r²SCAN+rVV10 run on C11b TaNi₂(110)/cubic K₂O(111) (remark: this method failed a lab check: work of separation) finished: ideal work of separation (W_sep) = 1.59 J m⁻²
r²SCAN+rVV10 with HSE06 band edges run on face-centered cubic Au(111)/wurtz-stannite Cu₂MgSiSe₄(010) interface (remark: this method failed a lab check: a barrier's change between two metals on one substrate) finished: Schottky barrier to the conduction band = 1.13 eV, Schottky barrier to the valence band = 0.987 eV
r²SCAN+rVV10 with HSE06 band edges run on orthorhombic Cu₃Ge(001)/cubic NaCl(110) interface (remark: this method failed a lab check: a barrier's change between two metals on one substrate) finished: Schottky barrier to the conduction band = 3.02 eV, Schottky barrier to the valence band = 3.67 eV
r²SCAN+rVV10 run on MgCu2-type YPt₂(111)/InSe(0001) [P6₃/mmc] finished: shortest interatomic distance across the interface = 2.43 Å, interface dipole = -1.48 eV
r²SCAN+rVV10 run on monolayer InSe on Co(0001) finished: unrelaxed separation energy per unit area = 0.923 J m⁻², interlayer spacing at the contact = 2.33 Å, contact work function = 5.18 eV, vacuum level (VL) shift due to the added sheet = -0.755 eV
r²SCAN+rVV10 with HSE06 band edges run on GeI2 on MoS2 finished: conduction-band edge of GeI₂ above that of MoS₂ = 0.559 eV
r²SCAN+rVV10 run on Ni(111)/Ca-terminated CaTiO₃(010) interface (remark: this method failed a lab check: a work of adhesion's change between two substrates) finished: separation work = 1.19 J m⁻², work of adhesion (capped at twice the metal surface energy) = 1.19 J m⁻², contact angle θ = 121 degrees
r²SCAN+rVV10 run on P-6m2 GaSe(0001) on P21/c Ag2SiS3(10-1) finished: ideal work of separation (W_sep) = 0.211 J m⁻², shortest interatomic distance across the interface = 2.77 Å, interface dipole = -0.400 eV
r²SCAN+rVV10 run on Fd-3m Si(110) on Pna21 ZnSiN2(010) finished: ideal work of separation (W_sep) = 2.59 J m⁻², shortest interatomic distance across the interface = 1.78 Å, interface dipole = 0.720 eV
r²SCAN+rVV10 run on Au(111)/LiTaO₃(10−10) interface finished: metal–substrate distance = 2.19 Å
r²SCAN+rVV10 run on orthorhombic Sc₂S₃(001)/trigonal CaMg₂N₂(0001) finished: ideal work of separation (W_sep) = 1.22 J m⁻², shortest interatomic distance across the interface = 2.05 Å, interface dipole = 1.80 eV
r²SCAN+rVV10 with HSE06 band edges run on cubic Sc₃InN(100)/orthorhombic ScAlN₂(010) [wurtzite (10-10)] interface (remark: this method failed a lab check: a barrier's change between two metals on one substrate) finished: Schottky barrier to the conduction band = 1.35 eV, Schottky barrier to the valence band = 2.86 eV